DFT results

| Crystal | Space group | Theory | Remark | Calculated band gap [eV] | observed |
|---|---|---|---|---|---|
| VSi2 | Fddd | mBEEF | - | 0.00 | VSi2 (P6222): band gap = 0 eV (a metal, no gap) |
| Hg₃MgTe₄ | No. 215 | LDA | doubtful: the gap is so narrow that the bands may be crossed or inverted | 0.11 | - |
| SrMgAgSi2 | I-4m2 | HSE06 | - | 0.00 | - |
| MoTiSe₄ | No. 187 | r2SCAN | - | 0.00 | - |